Calculated properties

Crystal, Space group, System, Functional, Remark, Result
CdMgTe3Zn, -, "(010)-oriented slab, about 9 Å thick (on the ordered crystal's own axes), with S for the outermost Te", vdW-DF-C09, -, ionisation energy 5.5 eV
F6PdRb, R-3m, "(11-20) facet, 11.6 Å film", HSE03, doubtful: it includes the strain energy of another functional's geometry, surface energy per unit area 0.0 J/m^2
AgBS2, P21, "(001) surface, 14.2 Å film", DFT-HSE06, -, calculated direct band gap 2.208 eV
In3N2P, P3m1, -, DFT-HSE06, -, DOS near EF (about ±0.4 eV) 0.050 states/eV per atom
Cu3Ge5K2O14, P-1, "In replacing Ge (In_Ge) (site 3 of 3), 1 in 5", DFT-PBEsol, -, total magnetic moment per cell 2 μ_B; maximum spin magnetic moment on a single atom 0.516 μ_B
NbOZr3, R-3m, "F replacing O (F_O), 1 in 7", DFT-r2SCAN, -, DOS near EF (about ±0.4 eV) 0.788 states/eV per atom
TiTaSi4, F222, -, DFT-r2SCAN, -, DOS near EF (about ±0.4 eV) 0.260 states/eV per atom
AlInN6Sc4, Pmm2, "neutral N vacancy (V_N) (site 4 of 6), 48-atom cell, from the pure elements", DFT (LDA), doubtful: it includes the strain energy of another functional's geometry, defect formation enthalpy ΔHf 2.9 eV
CGe4Si11, Cm, "neutral H interstitial (H_i), 32-atom cell", GFN1-xTB (tight binding), -, DOS near EF (about ±0.4 eV) 0.137 states/eV per atom
F8SnSr2, C2/m, -, DFT-HSE06, -, calculated maximum gap around the Fermi energy 6.928 eV; calculated HOMO-LUMO gap 6.928 eV
SrCoSeO6, P312, -, DFT-PBEsol, -, shear sound speed (polycrystalline) 3.290 km/s; Debye characteristic temperature from elastic data 475.1 K
NbSe3TeW, P3m1, -, rVV10, -, DOS near EF (about ±0.4 eV) 0.521 states/eV per atom